Relaxed structures from a DFT study of Be on Al's site next to Y on Al's site in AlN (P63mc)

They can include metastable forms and reference structures, such as a clean host or a free molecule. Learned potentials proposed many of the starting structures, and made any amorphous part.

A periodic cell (Al148BeN150Y, charge -1), relaxed in DD-r2SCAN (23.6% exact exchange):
300
Lattice="15.468 0 0 -7.734 13.3956 0 0 0 14.8518" pbc="T T T"
Al 3.092 1.783 -0.001
Al 1.547 4.466 0
Al 4.637 4.466 0
Al 3.092 7.144 0.001
Al 0.003 7.152 -0.001
Be 3.092 12.327 0.026
N 9.025 1.929 1.797
N 12.627 1.929 1.797
N 3.092 12.177 1.753
N 0.064 1.792 1.887
N 3.092 1.786 1.89
N 6.121 1.792 1.887
N -1.513 4.515 1.888
N 1.553 4.467 1.891
N 4.631 4.467 1.891
N 7.697 4.515 1.888
N 10.826 4.459 1.889
N -3.096 7.148 1.893
N -0.001 7.139 1.89
N 3.092 7.128 1.892
N 6.186 7.139 1.89
N 9.28 7.148 1.893
N -4.642 9.823 1.89
N -1.552 9.821 1.893
N 1.517 9.75 1.889
N 4.668 9.75 1.889
N 7.737 9.821 1.893
N -6.186 12.499 1.893
N -3.097 12.499 1.893
N 0.006 12.507 1.894
N 6.178 12.507 1.894
Y 10.826 0.839 2.271
Al 1.54 11.528 2.441
Al 4.645 11.528 2.441
Al 1.568 0.888 2.48
Al 4.617 0.888 2.479
Al 7.657 0.91 2.465
Al 13.995 0.91 2.465
Al 0.008 3.576 2.469
Al 3.092 3.57 2.473
Al 6.176 3.576 2.469
Al 9.228 3.62 2.466
Al 12.425 3.62 2.466
Al 1.545 6.249 2.473
Al 4.639 6.249 2.473
Al -1.54 6.27 2.48
Al 7.725 6.27 2.48
Al 10.826 6.251 2.472
Al -3.097 8.933 2.475
Al -0.015 8.909 2.478
Al 3.092 8.914 2.465
Al 6.2 8.91 2.478
Al 9.282 8.933 2.474
Al -4.642 11.606 2.474
Al -1.543 11.61 2.469
Al 7.728 11.61 2.469
N 1.55 0.889 4.372
N 4.634 0.889 4.372
N 7.725 0.895 4.364
N 13.927 0.895 4.364
N 0 3.571 4.366
N 3.092 3.569 4.368
N 6.185 3.571 4.366
N 9.275 3.576 4.365
N 12.378 3.576 4.365
N 1.544 6.249 4.368
N 4.641 6.249 4.368
N 10.826 6.25 4.366
N -1.549 6.255 4.373
N 7.733 6.255 4.373
N -3.097 8.93 4.367
N -0.008 8.924 4.372
N 3.092 8.924 4.364
N 6.193 8.924 4.372
N 9.282 8.93 4.367
N -4.642 11.607 4.367
N -1.549 11.608 4.364
N 1.545 11.599 4.355
N 4.639 11.6 4.355
N 7.733 11.608 4.364
N 10.826 0.888 4.52
Al 1.546 4.464 4.949
Al 4.639 4.464 4.949
Al 10.826 4.46 4.948
Al 3.092 7.142 4.948
Al -1.549 9.823 4.95
Al 1.544 9.818 4.945
Al 4.64 9.818 4.945
Al 7.733 9.823 4.95
Al 0.005 12.501 4.939
Al 6.179 12.501 4.939
Al 0.002 1.785 4.953
Al 3.092 1.785 4.956
Al 6.182 1.785 4.953
Al 9.27 1.789 4.978
Al 12.383 1.789 4.978
Al -1.546 4.467 4.953
Al 7.73 4.467 4.953
Al -3.096 7.145 4.951
Al -0.001 7.143 4.955
Al 6.185 7.143 4.955
Al 9.281 7.145 4.951
Al -4.642 9.823 4.951
Al -6.189 12.499 4.95
Al -3.094 12.499 4.95
Al 3.092 12.482 4.977
N 0.002 1.785 6.845
N 3.092 1.786 6.845
N 6.183 1.785 6.845
N -1.547 4.467 6.845
N 1.546 4.464 6.841
N 4.638 4.464 6.841
N 7.731 4.467 6.845
N 10.826 4.462 6.845
N -3.095 7.145 6.842
N -0.001 7.143 6.845
N 3.092 7.142 6.84
N 6.185 7.143 6.845
N 9.28 7.145 6.842
N -4.642 9.823 6.842
N -1.549 9.823 6.841
N 1.544 9.819 6.838
N 4.641 9.819 6.838
N 7.734 9.823 6.842
N -6.188 12.5 6.842
N -3.095 12.5 6.842
N 0.001 12.503 6.838
N 6.184 12.503 6.839
N 9.262 1.795 6.865
N 12.39 1.795 6.865
N 3.092 12.481 6.863
Al 1.546 0.89 7.426
Al 4.638 0.89 7.426
Al 7.73 0.89 7.438
Al 10.826 0.891 7.404
Al 13.923 0.891 7.438
Al 0 3.571 7.426
Al 3.092 3.572 7.426
Al 6.185 3.571 7.426
Al 9.277 3.573 7.439
Al 12.376 3.573 7.439
Al -1.548 6.253 7.426
Al 1.546 6.25 7.426
Al 4.638 6.25 7.426
Al 7.732 6.252 7.426
Al 10.826 6.25 7.424
Al -3.095 8.931 7.427
Al -0.001 8.93 7.426
Al 3.092 8.93 7.424
Al 6.185 8.93 7.426
Al 9.279 8.931 7.427
Al -4.642 11.609 7.427
Al -1.545 11.61 7.424
Al 1.544 11.603 7.433
Al 4.641 11.603 7.433
Al 7.73 11.61 7.424
N 1.546 0.891 9.316
N 4.638 0.891 9.315
N 7.733 0.891 9.328
N 10.826 0.894 9.305
N 13.919 0.891 9.329
N 0.001 3.573 9.314
N 3.092 3.572 9.316
N 6.184 3.573 9.314
N 9.279 3.572 9.329
N 12.374 3.572 9.329
N -1.548 6.253 9.316
N 1.546 6.251 9.316
N 4.638 6.251 9.316
N 7.732 6.253 9.316
N 10.826 6.254 9.313
N -3.095 8.932 9.317
N -0.001 8.931 9.315
N 3.092 8.929 9.313
N 6.185 8.931 9.315
N 9.279 8.932 9.317
N -4.642 11.609 9.318
N -1.548 11.609 9.314
N 1.545 11.607 9.318
N 4.639 11.607 9.318
N 7.732 11.609 9.314
Al -0.001 1.786 9.9
Al 3.092 1.785 9.9
Al 6.185 1.786 9.9
Al 9.29 1.778 9.917
Al 12.362 1.778 9.917
Al -1.545 4.466 9.901
Al 1.546 4.465 9.902
Al 4.639 4.465 9.902
Al 7.73 4.466 9.9
Al 10.826 4.469 9.901
Al -3.095 7.146 9.901
Al 0 7.147 9.901
Al 3.092 7.147 9.902
Al 6.184 7.147 9.901
Al 9.279 7.146 9.901
Al -4.642 9.824 9.903
Al -1.546 9.825 9.903
Al 1.548 9.826 9.907
Al 4.636 9.826 9.907
Al 7.731 9.825 9.903
Al -6.191 12.501 9.903
Al -3.092 12.501 9.903
Al 0.003 12.497 9.909
Al 3.092 12.51 9.909
Al 6.182 12.497 9.909
N 0.004 1.789 11.784
N 3.092 1.786 11.788
N 6.18 1.789 11.784
N 9.29 1.78 11.816
N 12.363 1.78 11.816
N -1.542 4.47 11.785
N 1.547 4.466 11.791
N 4.638 4.466 11.791
N 7.726 4.47 11.785
N 10.826 4.476 11.782
N -3.095 7.147 11.791
N 0.001 7.147 11.789
N 3.092 7.143 11.79
N 6.183 7.147 11.789
N 9.279 7.147 11.79
N -4.642 9.824 11.793
N -1.547 9.824 11.791
N 1.549 9.824 11.79
N 4.635 9.824 11.79
N 7.732 9.824 11.791
N -6.191 12.5 11.792
N -3.093 12.5 11.792
N 0.002 12.495 11.789
N 3.092 12.514 11.79
N 6.182 12.495 11.789
Al 1.546 0.892 12.374
Al 4.638 0.892 12.374
Al 7.726 0.885 12.364
Al 13.926 0.885 12.364
Al -0.001 3.572 12.376
Al 3.092 3.571 12.376
Al 6.185 3.572 12.376
Al 9.28 3.58 12.363
Al 12.373 3.58 12.363
Al -1.545 6.255 12.374
Al 1.546 6.253 12.377
Al 4.638 6.253 12.377
Al 7.73 6.255 12.374
Al 10.826 6.256 12.378
Al -3.092 8.933 12.378
Al 0.005 8.936 12.379
Al 3.092 8.933 12.382
Al 6.179 8.936 12.379
Al 9.277 8.933 12.378
Al -4.642 11.611 12.379
Al -1.539 11.61 12.384
Al 1.564 11.616 12.409
Al 4.62 11.616 12.409
Al 7.724 11.61 12.384
Al 10.826 0.867 12.481
N 7.701 0.886 14.237
N 13.951 0.886 14.237
N 9.27 3.609 14.238
N 12.382 3.609 14.238
N 1.553 0.89 14.261
N 4.631 0.89 14.261
N 0.001 3.573 14.267
N 3.092 3.57 14.267
N 6.183 3.573 14.267
N 1.545 6.249 14.266
N 4.639 6.249 14.266
N -1.544 6.263 14.261
N 7.728 6.263 14.261
N 10.826 6.261 14.269
N -3.093 8.935 14.268
N 0.001 8.931 14.264
N 3.092 8.919 14.268
N 6.183 8.931 14.264
N 9.278 8.935 14.268
N -4.642 11.611 14.269
N -1.539 11.612 14.273
N 1.576 11.609 14.268
N 4.609 11.609 14.268
N 7.723 11.612 14.273
N 10.826 0.897 14.395
Al 0.009 1.782 14.849
Al 6.175 1.782 14.849
Al 9.225 1.814 14.797
Al 12.427 1.814 14.797
Al -1.541 4.479 14.849
Al 7.725 4.479 14.849
Al 10.826 4.466 14.84
Al 1.558 9.842 14.848
Al 4.627 9.842 14.848
Al -6.196 12.502 14.85
Al 0.047 12.499 14.841
Al 6.138 12.499 14.841
Al -3.092 7.149 14.85
Al 9.276 7.149 14.85
Al 6.181 7.152 14.85
Al -4.642 9.826 14.85
Al -1.539 9.827 14.85
Al 7.724 9.827 14.85
Al -3.088 12.502 14.85

A periodic cell (Al148BeN150Y, net moment 1 μB), relaxed in r2SCAN:
300
Lattice="15.5355 0 0 -7.7677 13.4541 0 0 0 14.9367" pbc="T T T"
Al -0.001 1.795 0
Al 3.114 1.794 0.001
Al 6.252 1.783 -0.001
Al 12.472 1.923 0.019
Al -1.528 4.516 0.007
Al 1.562 4.481 0.002
Al 4.665 4.475 0.001
Al 7.77 4.455 0.007
Al 10.866 4.477 0
Al -3.112 7.173 0
Al -0.003 7.162 0.007
Al 3.11 7.169 0.002
Al 6.224 7.151 0.004
Al 9.321 7.168 0.001
Al 1.513 9.816 0.006
Al 4.686 9.833 0.004
Al -4.665 9.864 0.001
Al 7.771 9.859 0
Al 6.258 12.542 0.006
Al -6.204 12.558 0.006
Al -3.128 12.56 0.005
Al -0.072 12.562 0.001
Be 9.232 1.871 0.064
N -0.006 1.791 1.9
N 3.105 1.792 1.901
N 6.215 1.789 1.901
N 9.326 1.786 1.853
N 12.425 1.797 1.901
N -1.549 4.487 1.905
N 1.555 4.482 1.902
N 4.661 4.481 1.901
N 7.768 4.479 1.901
N 10.879 4.483 1.9
N -3.108 7.173 1.901
N 0.001 7.17 1.906
N 3.108 7.174 1.903
N 6.216 7.168 1.904
N 9.32 7.173 1.9
N -4.664 9.865 1.901
N -1.556 9.863 1.902
N 1.55 9.861 1.908
N 4.662 9.863 1.908
N 7.766 9.865 1.902
N -0.004 12.546 1.904
N -6.215 12.557 1.905
N -3.114 12.555 1.905
N 6.213 12.555 1.906
N 3.102 12.564 2.084
Al 1.553 0.896 2.491
Al 4.663 0.896 2.488
Al 7.788 0.902 2.462
Al 10.85 0.935 2.543
Al 13.978 0.893 2.498
Al 0.003 3.587 2.493
Al 3.109 3.585 2.491
Al 6.216 3.58 2.487
Al 9.323 3.561 2.462
Al 12.428 3.599 2.5
Al -1.555 6.281 2.496
Al 1.555 6.276 2.493
Al 4.662 6.273 2.491
Al 7.77 6.27 2.49
Al 10.873 6.276 2.487
Al -3.11 8.968 2.489
Al -0.005 8.965 2.497
Al 3.107 8.968 2.497
Al 6.215 8.963 2.494
Al 9.32 8.966 2.49
Al 1.534 11.647 2.54
Al -4.663 11.658 2.495
Al -1.56 11.658 2.494
Al 4.669 11.651 2.533
Al 7.769 11.657 2.497
N 1.552 0.897 4.39
N 4.658 0.895 4.388
N 7.771 0.894 4.384
N 10.874 0.919 4.43
N 13.978 0.896 4.399
N 0.001 3.587 4.391
N 3.107 3.586 4.39
N 6.212 3.587 4.386
N 9.32 3.586 4.379
N 12.432 3.59 4.395
N -1.555 6.279 4.393
N 1.554 6.277 4.392
N 4.66 6.276 4.391
N 7.768 6.278 4.389
N 10.874 6.279 4.387
N -3.11 8.968 4.39
N -0.003 8.966 4.397
N 3.106 8.97 4.4
N 6.214 8.966 4.395
N 9.32 8.968 4.39
N 1.536 11.648 4.429
N -4.664 11.658 4.393
N -1.559 11.659 4.394
N 4.675 11.65 4.426
N 7.768 11.66 4.396
Al 0.001 1.794 4.981
Al 3.107 1.793 4.979
Al 6.215 1.791 4.968
Al 9.312 1.801 4.99
Al 12.431 1.801 4.999
Al -1.551 4.487 4.981
Al 1.556 4.483 4.98
Al 4.662 4.482 4.979
Al 7.768 4.482 4.969
Al 10.869 4.485 4.971
Al -3.11 7.176 4.979
Al 0 7.173 4.981
Al 3.108 7.173 4.981
Al 6.215 7.171 4.98
Al 9.32 7.174 4.977
Al -4.663 9.865 4.98
Al -1.557 9.865 4.981
Al 1.549 9.859 4.999
Al 4.663 9.86 4.997
Al 7.767 9.864 4.982
Al -6.214 12.557 4.981
Al -3.111 12.558 4.979
Al -0.009 12.559 4.989
Al 3.105 12.557 4.969
Al 6.218 12.556 4.997
N 0.002 1.796 6.879
N 3.106 1.794 6.879
N 6.209 1.796 6.869
N 9.317 1.797 6.89
N 12.43 1.798 6.896
N -1.551 4.488 6.879
N 1.555 4.485 6.88
N 4.66 4.484 6.879
N 7.764 4.487 6.87
N 10.874 4.489 6.871
N -3.109 7.177 6.879
N 0.001 7.175 6.88
N 3.107 7.173 6.88
N 6.213 7.175 6.879
N 9.32 7.176 6.878
N -4.663 9.866 6.88
N -1.557 9.866 6.88
N 1.552 9.865 6.897
N 4.66 9.866 6.896
N 7.767 9.866 6.881
N -6.216 12.559 6.881
N -3.11 12.558 6.879
N -0.004 12.557 6.889
N 3.105 12.559 6.884
N 6.214 12.558 6.896
Al 1.555 0.898 7.469
Al 4.66 0.899 7.467
Al 7.757 0.899 7.46
Al 10.872 0.895 7.47
Al 13.988 0.9 7.47
Al 0.002 3.589 7.468
Al 3.108 3.587 7.469
Al 6.214 3.587 7.464
Al 9.319 3.597 7.458
Al 12.427 3.599 7.464
Al -1.554 6.282 7.466
Al 1.554 6.278 7.469
Al 4.661 6.277 7.469
Al 7.766 6.278 7.466
Al 10.873 6.281 7.466
Al -3.11 8.97 7.47
Al -0.006 8.968 7.47
Al 3.107 8.964 7.472
Al 6.216 8.967 7.472
Al 9.32 8.969 7.469
Al -4.662 11.66 7.468
Al -1.559 11.659 7.469
Al 1.554 11.665 7.476
Al 4.654 11.664 7.478
Al 7.77 11.658 7.471
N 7.755 0.9 9.35
N 1.554 0.899 9.37
N 4.66 0.899 9.367
N 10.874 0.9 9.385
N 13.99 0.902 9.364
N 0.002 3.59 9.368
N 3.108 3.588 9.369
N 6.215 3.587 9.366
N 9.319 3.603 9.35
N 12.428 3.604 9.359
N -1.554 6.284 9.365
N 1.554 6.279 9.368
N 4.661 6.277 9.369
N 7.767 6.28 9.366
N 10.873 6.283 9.366
N -3.11 8.971 9.37
N -0.006 8.969 9.366
N 3.107 8.964 9.367
N 6.216 8.968 9.369
N 9.319 8.97 9.37
N -4.663 11.66 9.367
N -1.56 11.659 9.366
N 1.556 11.668 9.392
N 4.65 11.668 9.393
N 7.769 11.659 9.369
Al 9.298 1.81 9.917
Al 12.442 1.812 9.928
Al 1.551 9.857 9.945
Al 6.221 12.563 9.95
Al 0.005 1.798 9.959
Al 3.109 1.794 9.96
Al 6.213 1.794 9.964
Al -1.549 4.493 9.951
Al 1.556 4.486 9.958
Al 4.662 4.483 9.958
Al 7.767 4.487 9.957
Al 10.87 4.49 9.954
Al -3.109 7.177 9.957
Al 0 7.176 9.955
Al 3.108 7.172 9.96
Al 6.215 7.173 9.958
Al 9.319 7.176 9.957
Al -4.663 9.867 9.958
Al -1.557 9.868 9.959
Al 4.659 9.858 9.951
Al 7.767 9.866 9.96
Al -6.213 12.558 9.957
Al -3.112 12.559 9.956
Al -0.015 12.569 9.95
Al 3.102 12.567 9.992
N 9.283 1.824 11.793
N 12.452 1.828 11.82
N -1.542 4.497 11.848
N 1.55 9.845 11.835
N 4.659 9.853 11.844
N -0.026 12.574 11.842
N 6.228 12.569 11.844
N 0.001 1.798 11.862
N 3.108 1.794 11.86
N 6.216 1.793 11.864
N 1.557 4.485 11.858
N 4.662 4.482 11.858
N 7.766 4.486 11.857
N 10.87 4.485 11.855
N -3.109 7.176 11.858
N 0.002 7.173 11.853
N 3.109 7.171 11.86
N 6.215 7.17 11.858
N 9.319 7.176 11.858
N -4.664 9.867 11.858
N -1.556 9.868 11.86
N 7.765 9.868 11.861
N -6.213 12.56 11.855
N -3.117 12.56 11.853
N 3.097 12.593 11.967
Al 10.855 1.019 12.333
Al 1.556 0.898 12.448
Al 13.978 0.905 12.436
Al 0.004 3.593 12.446
Al 3.11 3.587 12.447
Al 6.215 3.585 12.449
Al 12.44 3.618 12.433
Al -1.551 6.286 12.445
Al 1.554 6.277 12.448
Al 4.663 6.274 12.449
Al 7.769 6.272 12.449
Al 10.871 6.279 12.449
Al -3.112 8.97 12.449
Al -0.007 8.961 12.448
Al 3.105 8.965 12.446
Al 9.319 8.968 12.449
Al 1.484 11.626 12.41
Al 4.706 11.636 12.428
Al -4.664 11.661 12.448
Al -1.57 11.665 12.447
Al 7.775 11.662 12.447
Al 4.664 0.897 12.452
Al 7.781 0.911 12.479
Al 9.313 3.582 12.46
Al 6.216 8.96 12.45
N 10.796 1.382 14.232
N 1.551 0.898 14.35
N 13.947 0.901 14.348
N 0.004 3.589 14.349
N 3.11 3.585 14.347
N 6.215 3.58 14.348
N 12.462 3.663 14.332
N -1.552 6.288 14.344
N 1.555 6.273 14.35
N 4.662 6.27 14.35
N 7.777 6.254 14.349
N 10.871 6.276 14.347
N -0.028 8.931 14.346
N 6.232 8.934 14.349
N -3.117 8.965 14.348
N 9.321 8.963 14.348
N 1.344 11.534 14.277
N 4.809 11.573 14.297
N -4.668 11.658 14.347
N -1.605 11.656 14.345
N 7.799 11.658 14.347
N 4.669 0.898 14.352
N 7.831 0.908 14.375
N 9.328 3.558 14.353
N 3.104 8.968 14.35
Y 3.032 12.73 14.828
Al -1.564 9.861 14.935

A periodic cell (Al148BeN150Y, charge -1), relaxed in r2SCAN:
300
Lattice="15.5355 0 0 -7.7677 13.4541 0 0 0 14.9367" pbc="T T T"
Al 3.106 1.791 -0.001
Al 1.554 4.485 0.001
Al 4.658 4.485 0.001
Al -3.105 7.18 -0.001
Al 0.003 7.183 -0.001
Al 3.106 7.176 0.002
Al 6.208 7.183 -0.001
Al 9.317 7.18 -0.001
Al -4.662 9.868 -0.001
Al -1.546 9.87 -0.001
Al 7.757 9.87 -0.001
Be 3.106 12.389 0.025
Al -6.223 12.556 -0.001
Al -3.101 12.556 -0.001
N 9.066 1.936 1.806
N 12.681 1.936 1.806
N 3.106 12.236 1.759
N 0.063 1.799 1.897
N 3.106 1.794 1.9
N 6.148 1.799 1.897
N -1.52 4.534 1.898
N 1.56 4.487 1.901
N 4.652 4.487 1.901
N 7.731 4.534 1.898
N 10.873 4.478 1.898
N -3.109 7.179 1.902
N -0.001 7.17 1.9
N 3.106 7.159 1.901
N 6.213 7.17 1.9
N 9.321 7.179 1.902
N 1.524 9.795 1.899
N 4.687 9.795 1.899
N -4.662 9.866 1.9
N -1.559 9.863 1.903
N 7.77 9.863 1.903
N -6.213 12.553 1.902
N -3.111 12.553 1.902
N 0.006 12.561 1.903
N 6.206 12.561 1.903
Y 10.873 0.844 2.295
Al 1.574 0.892 2.494
Al 4.637 0.892 2.494
Al 7.692 0.913 2.48
Al 14.055 0.913 2.48
Al 0.008 3.592 2.483
Al 3.106 3.586 2.488
Al 6.203 3.592 2.483
Al 9.269 3.635 2.481
Al 12.478 3.635 2.481
Al -1.547 6.297 2.494
Al 1.552 6.277 2.488
Al 4.66 6.277 2.488
Al 7.759 6.297 2.494
Al 10.873 6.278 2.487
Al -0.015 8.949 2.492
Al 6.226 8.949 2.492
Al -3.111 8.972 2.489
Al 3.106 8.954 2.48
Al 9.322 8.972 2.489
Al 1.547 11.581 2.455
Al 4.664 11.581 2.455
Al -4.662 11.656 2.489
Al -1.55 11.66 2.484
Al 7.761 11.66 2.484
N 1.557 0.893 4.396
N 4.655 0.893 4.396
N 7.759 0.899 4.388
N 13.988 0.899 4.388
N 0 3.587 4.39
N 3.106 3.585 4.391
N 6.212 3.587 4.39
N 9.315 3.591 4.389
N 12.432 3.591 4.389
N -1.555 6.282 4.396
N 1.551 6.277 4.392
N 4.661 6.277 4.392
N 7.767 6.282 4.396
N 10.873 6.277 4.39
N -3.11 8.969 4.391
N -0.008 8.963 4.395
N 3.106 8.963 4.388
N 6.219 8.963 4.395
N 9.322 8.969 4.391
N -4.662 11.658 4.391
N -1.555 11.659 4.388
N 1.552 11.651 4.379
N 4.659 11.651 4.379
N 7.767 11.659 4.388
N 10.873 0.892 4.549
Al 0.002 1.793 4.982
Al 3.106 1.793 4.984
Al 6.21 1.793 4.982
Al 9.31 1.797 5.009
Al 12.437 1.797 5.009
Al -1.553 4.486 4.982
Al 1.552 4.484 4.978
Al 4.659 4.484 4.978
Al 7.764 4.486 4.982
Al 10.873 4.48 4.977
Al -3.109 7.176 4.98
Al -0.001 7.174 4.984
Al 3.106 7.174 4.977
Al 6.212 7.174 4.984
Al 9.321 7.176 4.98
Al -4.662 9.866 4.98
Al -1.555 9.866 4.979
Al 1.551 9.862 4.974
Al 4.66 9.862 4.974
Al 7.767 9.866 4.979
Al 3.106 12.536 5.007
Al -6.217 12.554 4.979
Al -3.107 12.554 4.979
Al 0.005 12.555 4.969
Al 6.206 12.555 4.969
N 0.002 1.792 6.883
N 3.106 1.794 6.883
N 6.21 1.792 6.883
N 9.302 1.803 6.905
N 12.445 1.803 6.905
N -1.554 4.487 6.883
N 1.553 4.484 6.879
N 4.659 4.484 6.879
N 7.765 4.487 6.883
N 10.873 4.482 6.883
N -3.109 7.176 6.88
N -0.001 7.174 6.883
N 3.106 7.173 6.879
N 6.212 7.174 6.883
N 9.32 7.176 6.88
N -4.662 9.866 6.881
N -1.556 9.866 6.88
N 1.551 9.862 6.876
N 4.661 9.862 6.876
N 7.767 9.866 6.88
N 3.106 12.535 6.902
N -6.215 12.555 6.88
N -3.109 12.555 6.88
N 0.001 12.557 6.877
N 6.211 12.557 6.877
Al 10.873 0.894 7.448
Al 1.553 0.894 7.47
Al 4.658 0.894 7.47
Al 7.763 0.894 7.482
Al 13.984 0.894 7.482
Al 0 3.587 7.469
Al 3.106 3.587 7.469
Al 6.212 3.587 7.469
Al 9.317 3.589 7.483
Al 12.43 3.589 7.483
Al -1.555 6.28 7.47
Al 1.553 6.278 7.469
Al 4.658 6.278 7.469
Al 7.766 6.28 7.47
Al 10.873 6.278 7.468
Al -3.108 8.97 7.47
Al -0.001 8.969 7.469
Al 3.106 8.969 7.467
Al 6.212 8.969 7.469
Al 9.32 8.97 7.47
Al -4.662 11.659 7.47
Al -1.552 11.66 7.467
Al 1.551 11.654 7.477
Al 4.661 11.654 7.477
Al 7.763 11.66 7.467
N 1.553 0.895 9.368
N 4.658 0.895 9.368
N 7.767 0.895 9.381
N 10.873 0.897 9.357
N 13.98 0.895 9.381
N 0.001 3.588 9.366
N 3.106 3.587 9.368
N 6.211 3.588 9.366
N 9.319 3.587 9.381
N 12.428 3.587 9.381
N -1.555 6.28 9.368
N 1.553 6.278 9.368
N 4.659 6.278 9.368
N 7.766 6.28 9.368
N 10.873 6.282 9.366
N -3.108 8.971 9.369
N -0.001 8.97 9.368
N 3.106 8.969 9.366
N 6.212 8.97 9.368
N 9.32 8.971 9.369
N -4.662 11.66 9.37
N -1.554 11.66 9.366
N 1.552 11.658 9.371
N 4.66 11.658 9.371
N 7.766 11.66 9.366
Al -0.001 1.794 9.958
Al 3.106 1.793 9.957
Al 6.212 1.794 9.958
Al 9.331 1.785 9.974
Al 12.416 1.785 9.974
Al -1.552 4.486 9.958
Al 1.553 4.485 9.96
Al 4.659 4.485 9.959
Al 7.763 4.486 9.958
Al 10.873 4.488 9.959
Al -3.108 7.177 9.959
Al 0 7.178 9.959
Al 3.106 7.178 9.96
Al 6.211 7.178 9.958
Al 9.32 7.177 9.959
Al -4.662 9.867 9.961
Al -1.553 9.868 9.96
Al 1.555 9.869 9.965
Al 4.657 9.869 9.965
Al 7.764 9.868 9.96
Al -6.218 12.555 9.96
Al -3.106 12.555 9.96
Al 0.003 12.551 9.966
Al 3.106 12.564 9.967
Al 6.209 12.551 9.966
N 10.873 4.495 11.849
N 0.004 1.797 11.851
N 3.106 1.794 11.855
N 6.207 1.797 11.851
N 9.33 1.787 11.882
N 12.417 1.787 11.882
N -1.549 4.489 11.852
N 1.553 4.485 11.858
N 4.658 4.485 11.858
N 7.76 4.489 11.852
N -3.108 7.178 11.857
N 0.001 7.178 11.855
N 3.106 7.175 11.857
N 6.21 7.178 11.855
N 9.32 7.178 11.857
N -4.662 9.867 11.859
N -1.554 9.867 11.858
N 1.556 9.867 11.857
N 4.656 9.867 11.857
N 7.766 9.867 11.858
N 0.002 12.55 11.856
N 6.209 12.55 11.856
N -6.218 12.555 11.859
N -3.106 12.555 11.859
N 3.106 12.568 11.856
Al 1.553 0.896 12.446
Al 4.659 0.896 12.446
Al 7.76 0.889 12.436
Al 13.987 0.889 12.436
Al -0.001 3.587 12.448
Al 3.106 3.587 12.448
Al 6.213 3.587 12.448
Al 9.32 3.595 12.435
Al 12.427 3.595 12.435
Al -1.552 6.283 12.446
Al 1.553 6.28 12.448
Al 4.659 6.28 12.448
Al 7.764 6.283 12.446
Al 10.873 6.282 12.45
Al -3.106 8.972 12.45
Al 9.317 8.972 12.45
Al 0.005 8.975 12.45
Al 3.106 8.972 12.454
Al 6.206 8.975 12.45
Al -4.662 11.661 12.45
Al -1.546 11.661 12.456
Al 1.571 11.666 12.482
Al 4.64 11.666 12.482
Al 7.758 11.661 12.455
Al 10.873 0.871 12.551
N 1.56 0.894 14.341
N 4.652 0.894 14.341
N 7.735 0.889 14.318
N 14.012 0.889 14.318
N 0.001 3.589 14.347
N 3.106 3.586 14.347
N 6.21 3.589 14.347
N 9.311 3.623 14.319
N 12.436 3.623 14.319
N -1.551 6.29 14.342
N 1.552 6.277 14.347
N 4.659 6.277 14.347
N 7.762 6.29 14.342
N 10.873 6.288 14.349
N -3.107 8.974 14.349
N 0.001 8.971 14.344
N 3.106 8.959 14.349
N 6.21 8.971 14.344
N 9.318 8.974 14.349
N -4.662 11.661 14.349
N 1.585 11.662 14.35
N 4.627 11.662 14.35
N -1.546 11.663 14.354
N 7.757 11.663 14.354
N 10.873 0.896 14.473
Al 0.008 1.79 14.934
Al 6.203 1.79 14.934
Al 9.268 1.82 14.883
Al 12.479 1.82 14.883
Al -1.548 4.498 14.935
Al 7.76 4.498 14.935
Al 10.873 4.485 14.925
Al 1.565 9.887 14.934
Al 4.647 9.887 14.934
Al 0.047 12.554 14.926
Al 6.164 12.554 14.926
